Simulation summary

Crystal  Space group  System  Functional  Remark  Result  measured
tetragonal HfO6RuSr2  P4/mbm  +1% biaxial strain in the (001) plane  LDA  -  calculated band gap 0.00 eV  -
tetragonal AuHf2  I4/mmm  -  r2SCAN  without LO-TO splitting  top optical phonon 169 cm⁻¹  -
MoS2SnTe2  -  free-standing 2D crystal, on the lattice of MoReS2Te2  r²SCAN+rVV10  -  density of states within about 0.2 eV of the Fermi level 0.400 states/eV per atom  -
TiNbCN  P4/mmm  -  r2SCAN  -  energy of formation -1.28 eV per atom  -
monoclinic Fe5Ni4Pt3  Pm  -1.2% biaxial strain in the (001) plane  MACE-MPA-0 (machine-learned potential)  -  energy relative to the unstrained cell 3.988 meV/atom; mean in-plane stress, positive in tension -4.211 GPa  -
trigonal NiPdRuSi6  P3m1  -  PW91  -  energy of formation -0.26 eV per atom  -
cubic Co6CuZn16Zr6  Fm-3m  -  PBE  -  net moment 0.08 μB per atom  -
rutile SnO2  P42/mnm  started as rutile  PBE  -  elastic constant C44 84.54 GPa  C44 103.1 GPa (cassiterite (rutile structure), 298 K)
Co2NiCu2  R3m  -1.5% biaxial strain in the (0001) plane  revPBE  -  net moment 0.72 μB per atom  -
monoclinic Cd3Mg3S4Se2  Cm  -  AM05  -  hole mass (harmonic mean over directions) 0.497 m_e  -
InBN2  Pmn21  -  PBEsol  -  hole mass (harmonic mean over directions) 0.559 m_e  -
Sb2SeTe2  -  free-standing 2D crystal, +1.5% biaxial strain in its plane  PBEsol  doubtful  ionization potential 5.57 eV  -